DFT results

* unsupported 6-cation-layer (010) slab cleaved from ferroelectric o-ZrO₂ (Pca21), polar axis c, 2×1 cell, bare, doped with 2 N for O and 1 O vacancy per 54 Å² cell, dopants in the middle layers: r2SCAN+rVV10 (remark: not checked against measurements) mean number of cations bound to N 4, mean bond length of N 2.145 Å, mean Bader charge of N -1.65 e, shortest distance from N to N 3.56 Å, shortest distance from N to O vacancy 3.94 Å, mean change in the bond vectors far from the dopants 0.10 Å